DFT results

DFT-LDA predicts that HfWCN (space group Pmn2_1) has a formation energy from the elements of -0.8 eV/atom.

DFT (PBEsol) predicts that AuCuBi (space group P4/nmm) has a formation energy from the elements of 0.1 eV/atom.

vdW-DF gives Ru7Ni (space group P4/mmm) (remark: doubtful: it includes the strain energy of another functional's geometry) a formation energy from the elements of 0.5 eV/atom.

DFT (PBE) predicts that WAsSe4 (space group I4_1/a) (remark: doubtful: it includes the strain energy of another functional's geometry) has a formation energy from the elements of 0.1 eV/atom.

MACE-MPA-0 (machine-learned potential) predicts that SnGeSi2O8 (space group P3m1) has a formation energy from the elements of -2.2 eV/atom.

PET-OMat-S (machine-learned potential) predicts that FeCo2MnNi4 (space group P-4m2) has a formation energy from the elements of -0.1 eV/atom.

DFT-LDA gives Mg6S2SeTe3 (space group Cm) a formation energy from the elements of -1.1 eV/atom.

PET-MAD-S 1.6 (machine-learned potential) gives MoSTe (space group F-43m) a formation energy from the elements of -0.7 eV/atom.

PET-OMAD-S (machine-learned potential) gives Cd2SSe (space group Cm) (Cm order with 44% unlike pairs) a formation energy from the elements of -0.6 eV/atom.

PET-MAD-S 1.6 (machine-learned potential) gives Au3Ag (space group Pmmn) a formation energy from the elements of 0.0 eV/atom.

SCAN predicts that β-sodium hydrogen sulfate (remark: doubtful: it includes the strain energy of another functional's geometry) has a formation energy from the elements of -1.7 eV/atom. When NaHSO4 (triclinic, P-1) is measured, the formation enthalpy is -1125 kJ/mol.

DFT (PBE) gives LiSrLaTi3O9 (space group P3m1) a formation energy from the elements of -3.1 eV/atom.

AM05 gives GaBN2 (space group P-4m2) a formation energy from the elements of -0.8 eV/atom.

MACE-MPA-0 (machine-learned potential) predicts that Fe3CoNi8 (space group Pmmm) has a formation energy from the elements of -0.1 eV/atom.

DFT (PBEsol) predicts that Li2PbSbBi (space group P4mm) has a formation energy from the elements of -0.1 eV/atom.

DFT (r2SCAN) gives Ga4Al3As6P (space group I-4m2) (remark: doubtful: it includes the strain energy of another functional's geometry) a formation energy from the elements of -0.5 eV/atom.

DFT-LDA gives CuMnS2 (space group R-3m) (remark: not the ground state; doubtful: it includes the strain energy of another functional's geometry) a formation energy from the elements of -0.3 eV/atom.

DFT (PBE) gives GeHfO3 (space group I4/m) (remark: doubtful: it includes the strain energy of another functional's geometry) a formation energy from the elements of -2.4 eV/atom.

DFT (PBEsol) predicts that Co3Pd (space group Imm2) (moments aligned ferromagnetically) (remark: doubtful: it includes the strain energy of another functional's geometry) has a formation energy from the elements of 0.1 eV/atom.

DFT (PBEsol) gives InAsNi2O6 (space group R3) a formation energy from the elements of -1.1 eV/atom.

MACE-MPA-0 (machine-learned potential) gives InAlGa2P4 (space group Cm) a formation energy from the elements of -0.4 eV/atom.

PBE+D3(BJ) gives B4N3Sb (space group Pmm2) a formation energy from the elements of 0.1 eV/atom.

PET-MAD-S 1.6+D3(BJ) (machine-learned potential) gives CsBrF (space group I4/mmm) a formation energy from the elements of -2.1 eV/atom.

PET-OMAD-S (machine-learned potential) predicts that InAl2P2As (space group Imm2) has a formation energy from the elements of -0.4 eV/atom.